{"compound": "tetragonal SnLiK", "space_group": "I4/mmm, No. 139", "method": "r²SCAN", "N(EF) including spin-orbit coupling [per eV per atom]": 0.23}
{"compound": "triclinic Nb15IrS32", "space_group": "P1, No. 1", "method": "r2SCAN+rVV10", "N(EF) including spin-orbit coupling [per eV per atom]": 0.23, "cohesive energy per atom with spin-orbit coupling (SOC) [eV/atom]": 5.41}
{"compound": "triclinic Os2Y3O10", "space_group": "P-1, No. 2", "method": "r²SCAN", "N(EF) including spin-orbit coupling [per eV per atom]": 0.11, "cohesive energy per atom with spin-orbit coupling (SOC) [eV/atom]": 6.26}
{"compound": "monoclinic Bi2In2Ba2P", "space_group": "C2/m, No. 12", "method": "r2SCAN+rVV10", "N(EF) including spin-orbit coupling [per eV per atom]": 0.26}
{"compound": "Hf6BSb2", "space_group": "P-62m", "method": "r²SCAN", "N(EF) including spin-orbit coupling [per eV per atom]": 0.27}
{"compound": "orthorhombic AuPd3Ca", "space_group": "Imma, No. 74", "method": "r²SCAN", "N(EF) including spin-orbit coupling [per eV per atom]": 0.45}
{"compound": "orthorhombic Au13Ag3", "space_group": "Amm2, No. 38", "method": "r²SCAN", "N(EF) including spin-orbit coupling [per eV per atom]": 0.25}
{"compound": "orthorhombic SnCoLu", "space_group": "Pnma, No. 62", "method": "r²SCAN", "N(EF) including spin-orbit coupling [per eV per atom]": 0.57}
{"compound": "tetragonal Cd4Pt2Sr", "space_group": "P42/mnm, No. 136", "method": "r²SCAN", "N(EF) including spin-orbit coupling [per eV per atom]": 0.33}
{"compound": "trigonal Ru3WSc2", "space_group": "P-3m1, No. 164", "method": "r²SCAN", "N(EF) including spin-orbit coupling [per eV per atom]": 0.22, "cohesive energy per atom with spin-orbit coupling (SOC) [eV/atom]": 6.13}
{"compound": "monoclinic SnGaLa2", "space_group": "P21/m, No. 11", "method": "r²SCAN", "N(EF) including spin-orbit coupling [per eV per atom]": 0.44}
{"compound": "cubic W4AlS8", "space_group": "F-43m, No. 216", "method": "r²SCAN", "N(EF) including spin-orbit coupling [per eV per atom]": 0.56, "cohesive energy per atom with spin-orbit coupling (SOC) [eV/atom]": 5.26}
{"compound": "monoclinic BiSn2Au3", "space_group": "P21/m, No. 11", "method": "r²SCAN", "N(EF) including spin-orbit coupling [per eV per atom]": 0.43}
{"compound": "tetragonal Bi4ZnY2", "space_group": "P-4m2, No. 115", "method": "r2SCAN+rVV10", "N(EF) including spin-orbit coupling [per eV per atom]": 0.30}
{"compound": "monoclinic PuCu2Cs2O6", "space_group": "C2/m, No. 12", "method": "r2SCAN+U", "N(EF) including spin-orbit coupling [per eV per atom]": 0.05}
{"compound": "tetragonal Pt5ScAs", "space_group": "P4/mmm, No. 123", "method": "r²SCAN", "N(EF) including spin-orbit coupling [per eV per atom]": 0.16}
{"compound": "orthorhombic FeMnSb", "space_group": "Pnma, No. 62", "method": "r²SCAN", "N(EF) including spin-orbit coupling [per eV per atom]": 0.32}
{"compound": "tetragonal Ga2Hf2Sc", "space_group": "P4/mbm, No. 127", "method": "r²SCAN", "N(EF) including spin-orbit coupling [per eV per atom]": 0.70}
{"compound": "monoclinic SnPtBa", "space_group": "C2/m, No. 12", "method": "r²SCAN", "N(EF) including spin-orbit coupling [per eV per atom]": 0.43}
{"compound": "La7SiBi2N2", "space_group": "I4/mmm", "method": "r2SCAN+rVV10", "N(EF) including spin-orbit coupling [per eV per atom]": 0.75}
{"compound": "tetragonal W2LaSi2C", "space_group": "P4/mmm, No. 123", "method": "r²SCAN", "N(EF) including spin-orbit coupling [per eV per atom]": 0.38, "cohesive energy per atom with spin-orbit coupling (SOC) [eV/atom]": 6.41}
{"compound": "orthorhombic Zn2AuMgLa", "space_group": "Imm2, No. 44", "method": "r²SCAN", "N(EF) including spin-orbit coupling [per eV per atom]": 0.57}
{"compound": "monoclinic InPtSr4", "space_group": "C2/c, No. 15", "method": "r²SCAN", "N(EF) including spin-orbit coupling [per eV per atom]": 0.69}
{"compound": "Ni2Cu6Au", "space_group": "R-3m", "method": "r²SCAN", "N(EF) including spin-orbit coupling [per eV per atom]": 0.42}
{"compound": "U3Co2Ge7", "space_group": "Cmmm", "method": "r²SCAN", "N(EF) including spin-orbit coupling [per eV per atom]": 0.46}
{"compound": "tetragonal SnGaNi14", "space_group": "P4/mmm, No. 123", "method": "r²SCAN", "N(EF) including spin-orbit coupling [per eV per atom]": 1.09}
{"compound": "ScTaCr4", "space_group": "F-43m", "method": "r²SCAN", "N(EF) including spin-orbit coupling [per eV per atom]": 0.45, "cohesive energy per atom with spin-orbit coupling (SOC) [eV/atom]": 4.07}
{"compound": "Y3CSb", "space_group": "P4/mbm", "method": "r²SCAN", "N(EF) including spin-orbit coupling [per eV per atom]": 0.72}
{"compound": "monoclinic NpNi2Na2Te4", "space_group": "C2/m, No. 12", "method": "r2SCAN+rVV10", "N(EF) including spin-orbit coupling [per eV per atom]": 0.48}
{"compound": "Hf2ZnC", "space_group": "R3m", "method": "r²SCAN", "N(EF) including spin-orbit coupling [per eV per atom]": 0.66, "cohesive energy per atom with spin-orbit coupling (SOC) [eV/atom]": 5.86}
{"compound": "orthorhombic Au2IrMg5", "space_group": "Pbam, No. 55", "method": "r²SCAN", "N(EF) including spin-orbit coupling [per eV per atom]": 0.22}
{"compound": "monoclinic Ba2N2I", "space_group": "C2/c, No. 15", "method": "r2SCAN+rVV10", "N(EF) including spin-orbit coupling [per eV per atom]": 0.34}